crystal	symmetry	case	functional	remark	result	measured
AlBP2	P-4m2	at 12 GPa	PBEsol on HSE06 bands + spin-orbit coupling	doubtful	electron mobility at 300 K (mean over directions) 317.1 cm²/(V s); electron mobility at 300 K (in the basal plane) 282.4 cm²/(V s); electron mobility at 300 K (along c) 386.4 cm²/(V s); hole mobility at 300 K (along c) 533.9 cm²/(V s)	-
wurtzite TeZn	-	-	PBEsol on HSE06 bands + spin-orbit coupling	-	electron mobility at 300 K (mean over directions) 1190 cm²/(V s); electron mobility at 300 K (in the basal plane) 1110 cm²/(V s); electron mobility at 300 K (along c) 1351 cm²/(V s); electron mobility at 300 K (along the stress) 1351 cm²/(V s); electron mobility at 300 K (across the stress, on average) 1110 cm²/(V s); hole mobility at 300 K (mean over directions) 149.3 cm²/(V s)	TeZn (F-43m): electron mobility = 350 cm²/(V s), hole mobility = 0.01 m²/(V s) (300 K, p-type); TeZn (sphalerite, F-43m): electron mobility = 340 cm²/(V s) (298 K)
zinc blende BeTe	-	+1.2% biaxial strain in the (110) plane	PBEsol on HSE06 bands + spin-orbit coupling	-	electron mobility at 300 K (mean over directions) 338.1 cm²/(V s); electron mobility at 300 K (in the strained plane, on average) 364.6 cm²/(V s); electron mobility at 300 K (normal to the strained plane) 285.1 cm²/(V s); hole mobility at 300 K (mean over directions) 596.8 cm²/(V s); hole mobility at 300 K (in the strained plane, on average) 424.4 cm²/(V s); hole mobility at 300 K (normal to the strained plane) 941.6 cm²/(V s)	unstrained BeTe (zincblende, F-43m): hole mobility = 20 cm²/(V s) (298 K)
AlInN2	P3m1	at 7.5 GPa	PBEsol on HSE06 bands + spin-orbit coupling	-	electron mobility at 300 K (mean over directions) 837.3 cm²/(V s); electron mobility at 300 K (in the basal plane) 809.6 cm²/(V s); electron mobility at 300 K (along c) 892.6 cm²/(V s); hole mobility at 300 K (mean over directions) 37.10 cm²/(V s); hole mobility at 300 K (in the basal plane) 47.44 cm²/(V s); hole mobility at 300 K (along c) 16.43 cm²/(V s)	-
Ca2SeTe	P-6m2	-	PBEsol on HSE06 bands + spin-orbit coupling	-	electron mobility at 300 K (mean over directions) 35.59 cm²/(V s); electron mobility at 300 K (in the basal plane) 29.11 cm²/(V s); electron mobility at 300 K (along c) 48.56 cm²/(V s); hole mobility at 300 K (mean over directions) 42.38 cm²/(V s); hole mobility at 300 K (in the basal plane) 28.12 cm²/(V s); hole mobility at 300 K (along c) 70.91 cm²/(V s)	-
CaN2Zr	R-3m	at 12 GPa	PBEsol on HSE06 bands + spin-orbit coupling	-	electron mobility at 300 K (mean over directions) 478.0 cm²/(V s); electron mobility at 300 K (in the basal plane) 488.2 cm²/(V s); electron mobility at 300 K (along c) 457.4 cm²/(V s); hole mobility at 300 K (mean over directions) 225.6 cm²/(V s); hole mobility at 300 K (in the basal plane) 265.4 cm²/(V s); hole mobility at 300 K (along c) 145.9 cm²/(V s)	-
Al3GaN4	Amm2	+1% uniaxial strain along [100]	PBEsol on HSE06 bands + spin-orbit coupling	-	electron mobility at 300 K (mean over directions) 553.0 cm²/(V s); electron mobility at 300 K (along the stress) 542.7 cm²/(V s); electron mobility at 300 K (across the stress, on average) 558.1 cm²/(V s); hole mobility at 300 K (mean over directions) 34.23 cm²/(V s); hole mobility at 300 K (along the stress) 44.80 cm²/(V s); hole mobility at 300 K (across the stress, on average) 28.95 cm²/(V s)	Al0.75Ga0.25N (alloy, P63mc): electron mobility = 26 cm²/(V s) (film, 5.6e+18 carriers per cm³, n-type, Si-doped)
GaN4Sc2Y	Cmmm	-0.8% biaxial strain in the (001) plane	PBEsol on HSE06 bands + spin-orbit coupling	-	electron mobility at 300 K (mean over directions) 462.3 cm²/(V s); electron mobility at 300 K (in the strained plane, on average) 393.5 cm²/(V s); electron mobility at 300 K (normal to the strained plane) 599.8 cm²/(V s); hole mobility at 300 K (mean over directions) 218.8 cm²/(V s); hole mobility at 300 K (in the strained plane, on average) 253.5 cm²/(V s); hole mobility at 300 K (normal to the strained plane) 149.3 cm²/(V s)	-
Al4AsP2Sb	Amm2	+1.5% biaxial strain in the (001) plane	PBEsol on HSE06 bands + spin-orbit coupling	-	electron mobility at 300 K (mean over directions) 593.9 cm²/(V s); electron mobility at 300 K (in the strained plane, on average) 504.4 cm²/(V s); electron mobility at 300 K (normal to the strained plane) 772.9 cm²/(V s); hole mobility at 300 K (mean over directions) 331.4 cm²/(V s); hole mobility at 300 K (in the strained plane, on average) 393.1 cm²/(V s); hole mobility at 300 K (normal to the strained plane) 208.0 cm²/(V s)	-
BInN2	P-4m2	+1.5% uniaxial strain along [001]	PBEsol on HSE06 bands + spin-orbit coupling	-	electron mobility at 300 K (mean over directions) 748.8 cm²/(V s); electron mobility at 300 K (along the stress) 724.4 cm²/(V s); electron mobility at 300 K (across the stress, on average) 761.0 cm²/(V s); hole mobility at 300 K (mean over directions) 75.77 cm²/(V s); hole mobility at 300 K (along the stress) 71.52 cm²/(V s); hole mobility at 300 K (across the stress, on average) 77.89 cm²/(V s)	-
BeCdO2	I-42d	-	PBEsol on HSE06 bands + spin-orbit coupling	-	electron mobility at 300 K (mean over directions) 114.5 cm²/(V s); electron mobility at 300 K (in the basal plane) 126.1 cm²/(V s); electron mobility at 300 K (along c) 91.31 cm²/(V s); electron mobility at 300 K (along the stress) 126.1 cm²/(V s); electron mobility at 300 K (across the stress, on average) 108.7 cm²/(V s)	-
GeSi5	P3m1	-0.75% biaxial strain in the (0001) plane	PBEsol on HSE06 bands + spin-orbit coupling	doubtful	electron mobility at 300 K (mean over directions) 1335 cm²/(V s); electron mobility at 300 K (in the strained plane, on average) 1279 cm²/(V s); electron mobility at 300 K (normal to the strained plane) 1445 cm²/(V s)	-
zinc-blende CdS	F-43m	-1.5% uniaxial strain along [111]	PBEsol on HSE06 bands + spin-orbit coupling	-	electron mobility at 300 K (mean over directions) 420.6 cm²/(V s); electron mobility at 300 K (along the stress) 408.5 cm²/(V s); electron mobility at 300 K (across the stress, on average) 426.6 cm²/(V s); hole mobility at 300 K (mean over directions) 38.18 cm²/(V s); hole mobility at 300 K (along the stress) 71.21 cm²/(V s); hole mobility at 300 K (across the stress, on average) 21.67 cm²/(V s)	unstrained CdS (hexagonal, P63mc): hole mobility = 50 cm²/(V s) (300 K, highest reported); unstrained CdS (sphalerite, F-43m): electron mobility = 20 cm²/(V s)
AlInSb2	R3m	-	PBEsol on HSE06 bands + spin-orbit coupling	doubtful: differences from other cells or methods may come from unequal k-meshes, smearings or other settings	electron mobility at 300 K (mean over directions) 7705 cm²/(V s); electron mobility at 300 K (in the basal plane) 7967 cm²/(V s); electron mobility at 300 K (along c) 7179 cm²/(V s)	-
GeSi	Fmmm	-1% biaxial strain in the (001) plane	PBEsol on HSE06 bands + spin-orbit coupling	-	electron mobility at 300 K (mean over directions) 6156 cm²/(V s); electron mobility at 300 K (in the strained plane, on average) 5271 cm²/(V s); electron mobility at 300 K (normal to the strained plane) 7926 cm²/(V s); hole mobility at 300 K (mean over directions) 1485 cm²/(V s); hole mobility at 300 K (in the strained plane, on average) 1750 cm²/(V s); hole mobility at 300 K (normal to the strained plane) 955.6 cm²/(V s)	-
Al2InNP2	I-4m2	-	PBEsol on HSE06 bands + spin-orbit coupling	-	electron mobility at 300 K (mean over directions) 1685 cm²/(V s); electron mobility at 300 K (in the basal plane) 1403 cm²/(V s); electron mobility at 300 K (along c) 2249 cm²/(V s); electron mobility at 300 K (along the stress) 2249 cm²/(V s); electron mobility at 300 K (across the stress, on average) 1403 cm²/(V s); hole mobility at 300 K (mean over directions) 116.4 cm²/(V s)	-
N2TiZn	I-42d	+4.5% biaxial strain in the (001) plane	PBEsol on HSE06 bands + spin-orbit coupling	-	electron mobility at 300 K (mean over directions) 83.52 cm²/(V s); electron mobility at 300 K (in the strained plane, on average) 95.82 cm²/(V s); electron mobility at 300 K (normal to the strained plane) 58.93 cm²/(V s); hole mobility at 300 K (mean over directions) 20.35 cm²/(V s); hole mobility at 300 K (in the strained plane, on average) 25.20 cm²/(V s); hole mobility at 300 K (normal to the strained plane) 10.66 cm²/(V s)	-
GaInN2	P3m1	-1% uniaxial strain along [0001]	PBEsol on HSE06 bands + spin-orbit coupling	-	electron mobility at 300 K (mean over directions) 1807 cm²/(V s); electron mobility at 300 K (along the stress) 1935 cm²/(V s); electron mobility at 300 K (across the stress, on average) 1743 cm²/(V s); hole mobility at 300 K (mean over directions) 49.52 cm²/(V s); hole mobility at 300 K (along the stress) 34.72 cm²/(V s); hole mobility at 300 K (across the stress, on average) 56.92 cm²/(V s)	-
InAlAsSb	Pmm2	-2.4% biaxial strain in the (100) plane	PBEsol on HSE06 bands + spin-orbit coupling	-	electron mobility at 300 K (mean over directions) 1956 cm²/(V s); electron mobility at 300 K (in the strained plane, on average) 1927 cm²/(V s); electron mobility at 300 K (normal to the strained plane) 2015 cm²/(V s); hole mobility at 300 K (mean over directions) 811.2 cm²/(V s); hole mobility at 300 K (in the strained plane, on average) 947.9 cm²/(V s); hole mobility at 300 K (normal to the strained plane) 537.8 cm²/(V s)	-
Al2PSb	P3m1	-	PBEsol on HSE06 bands + spin-orbit coupling	-	electron mobility at 300 K (mean over directions) 1728 cm²/(V s); electron mobility at 300 K (in the basal plane) 1920 cm²/(V s); electron mobility at 300 K (along c) 1343 cm²/(V s); hole mobility at 300 K (mean over directions) 573.2 cm²/(V s); hole mobility at 300 K (in the basal plane) 795.5 cm²/(V s); hole mobility at 300 K (along c) 128.6 cm²/(V s)	-
Al2BGaP4	Pmm2	at 3 GPa	PBEsol on HSE06 bands + spin-orbit coupling	doubtful	electron mobility at 300 K (mean over directions) 438.9 cm²/(V s)	-
MgS	P42/mnm	-	PBEsol on HSE06 bands + spin-orbit coupling	-	electron mobility at 300 K (mean over directions) 224.0 cm²/(V s); electron mobility at 300 K (in the basal plane) 213.7 cm²/(V s); electron mobility at 300 K (along c) 244.7 cm²/(V s)	-
alpha-NaFeO2-type HfN2Sr	-	-	PBEsol on HSE06 bands + spin-orbit coupling	doubtful	electron mobility at 300 K (mean over directions) 307.8 cm²/(V s); electron mobility at 300 K (in the basal plane) 310.8 cm²/(V s); electron mobility at 300 K (along c) 301.7 cm²/(V s); electron mobility at 300 K (in the strained plane, on average) 310.8 cm²/(V s); electron mobility at 300 K (normal to the strained plane) 301.7 cm²/(V s); hole mobility at 300 K (mean over directions) 149.0 cm²/(V s)	-
AlO4ScZn	R3m	+1.2% uniaxial strain along [0001]	PBEsol on HSE06 bands + spin-orbit coupling	-	electron mobility at 300 K (mean over directions) 162.4 cm²/(V s); electron mobility at 300 K (along the stress) 138.6 cm²/(V s); electron mobility at 300 K (across the stress, on average) 174.3 cm²/(V s)	-